## a-Si2N2O with mixed termination (1.7 NH2 + 3.4 OH + 3.4 NH per nm²), reaction N-H* + SiCl4 → N-SiCl3* + HCl, supercell area of 1.18 nm²
rev-vdW-DF2//r²SCAN+rVV10 results
remark: not checked against measurements; its edge-sharing tetrahedra may be unusually reactive; one patch of a glass that a learned potential made; the adsorbed by-product has given its proton to another atom; the slab has a lower form
reaction energy (from the separated reactants to the adsorbed products): -0.86 eV
desorption energy of the gaseous product: 0.81 eV

## alpha-GeTe (R3m), interstitial C, in the growth that favours it most, with chemical potentials relative to the elements of 0 eV for C
r²SCAN+rVV10 with HSE06 band edges + a hydrogenic model with r²SCAN's band mass results
remark: a lower state may be missing; not checked against measurements
formation energy with Fermi level at valence band top (charge 0): 3.57 eV
formation energy with Fermi level at valence band top (charge -1): 3.57 eV

## orthorhombic ZrP2 (Pnma), after r2SCAN structural relaxation, unit cell with b < a < c
HSE06 results
mean Fermi velocity: 5.96 ×10⁵ m/s

## wurtzite-type AlN with yttrium substituted on 16.7% of the cation sites, (0001) film, equibiaxial strain -1%, one SQS realization, cell contents Al40Y8N48
r2SCAN results
remark: the same calculation in r2SCAN+rVV10 missed its lab check
electromechanical coupling kt²: 7.2 %

## cubic Ge (Fd-3m), interstitial potassium atom at an extrinsic-type stacking fault lying in the (111) plane, charge q = +1, vs. its ground-state bulk site
PBEsol on rescaled r²SCAN geometries (VASP) results
remark: not checked against measurements
site energy (0.4 Å from the fault's middle, beside 10 Ge): -0.022 eV
site energy (3.3 Å from the fault's middle, beside 6 Ge): -1.160 eV

## gaseous Pt(acac)I, acac: acetylacetonate
ωB97X-D3(BJ) results
dipole moment: 4.92 D

## Ru at the Mo(110)/β-Si3N4(0001) coincidence interface, interfacial solute density of one atom per 1.05 nm², 15:2 surface cells in coincidence at 19.5°, Si3N4 side strained by 3.6% and 1.5%
PBEsol results
remark: the same calculation in r2SCAN missed its lab check; an idealized interface, with no sites tried inside the Si3N4; the fracture surfaces are metastable; includes a transfer of charge that parted faces wouldn't have
Rice-Wang change in the work of separation per solute atom (negative if embrittling) (solute on the Si3N4 fracture surface): 1.21 eV

## water-induced Si–Si bond scission in the Si(OH)F2-SiH3 cluster model of silicon in aqueous solution, microsolvated by 3 additional waters, in pure water, associative channel, not the lowest located
ωB97M-V/C-PCM//B3LYP-D4 results
remark: this method missed its lab check
Gibbs energy barrier at 25 °C (largest rise from the reactants or any minimum reached first): 111.3 kJ/mol

## (101)-oriented orthorhombic Rh2Si surface (Pnma), outer planes as cut: Rh/Rh/Rh/Si at depths of 0.0/0.2/0.4/0.7 Å, number 2 by rising energy of 2 such terminations, which differ deeper down, axes: 5.5 × 3.9 × 7.4 Å
RPBE//rev-vdW-DF2 results
remark: not checked against measurements
surface energy (at mid-range chemical potentials): 2.31 J/m²

## gaseous Cu(C2H4), name: (ethylene)copper
B2GP-PLYP-D3(BJ)//ωB97X-D3(BJ) results
remark: not checked against measurements
vertical ionization energy: 6.28 eV
adiabatic ionization energy: 5.87 eV
vertical electron affinity: 0.37 eV
adiabatic electron affinity (the anion is in loosely held pieces): 0.95 eV
anion vertical detachment energy (the anion is in loosely held pieces): 1.15 eV

## clean TiN(100) slab, C atom (bonded to 2 O and C, and to N of the surface) of intact adsorbed tBuCOOH, surface concentration Γ = 0.86 nm⁻²
r²SCAN ΔSCF on r²SCAN+rVV10 geometries results
remark: not checked against measurements; at best metastable, as a reacted form is lower; the hole is probably overscreened in this small cell
core-level C 1s binding-energy shift (relative to C bonded to 2 O and C in gaseous tBuCOOH, after adding the adsorbate-free surface's work function): -3.29 eV
final-state (screening) part of the C 1s shift (relative to C bonded to 2 O and C in gaseous tBuCOOH, after adding the adsorbate-free surface's work function): -3.09 eV

## isolated system of one neutral beryllium atom and one neutral manganese atom, lowest state found, E(AB) − E(A) − E(B)
scalar-relativistic CCSD(T) results
remark: not checked against measurements
interaction energy (0.35 Å apart): 617.8 eV
interaction energy (0.4 Å apart): 439.3 eV
interaction energy (0.45 Å apart): 323.4 eV
interaction energy (0.5 Å apart): 244.0 eV
interaction energy (0.6 Å apart): 142.7 eV
interaction energy (0.7 Å apart): 83.36 eV

## clean Si(001)-2×1 with rebonded SB steps, reaction PH3(g) → PH2* + H* (dissociative adsorption) at two neighbouring rebonded atoms at a step's foot (bare Si and bare Si), 4.73 nm² cell
r²SCAN+rVV10 results
remark: other bonds change too; the steps were kept buckled, though a level form with spins is lower in some methods
zero-point correction to the activation barrier (from the adsorbed state): -0.11 eV
zero-point correction to the transition-state energy (relative to the separated reactants): -0.01 eV
zero-point correction to the adsorption energy before reaction: 0.10 eV

## phosphosilicate glass (P/Si molar ratio 0.125, simulated as Si32P4O74), one N2 molecule, energetically preferred site in one glass model, centered 2.73 Å from the nearest atom of the unperturbed network, closest approach N–O at 2.74 Å
PBE0-D3(BJ) on r²SCAN+rVV10 geometries results
remark: not checked against measurements; the glass is a bond-switching model
solution energy (from the free gas, negative if bound): -0.16 eV

## reaction Ru(cod)(CO)3* → Ru(CO)3* + cod* on Ru(0001), cod: 1,5-cyclooctadiene
harmonic transition-state theory on r²SCAN+rVV10//rev-vdW-DF2 results
remark: the same calculation in rev-vdW-DF2 missed its lab check on barriers
log10 of the backward rate constant in s⁻¹ (300 °C, per site at unit coverages): -10.1
log10 of the reaction probability per collision from the gas (300 °C): 0.0

## cubic C (Fd-3m), H–Si complex (H_i–Si_C), charge +1, C1 symmetry, local vibrational mode: the highest of 2, an asymmetric C-H-C stretch
r2SCAN results
remark: rough, as the stretch pulls hard on its neighbours
harmonic wavenumber: 3142 cm-1
harmonic wavenumber (96-site cell, one k-point): 3127 cm-1
harmonic wavenumber (D in place of the defect's H): 2253 cm-1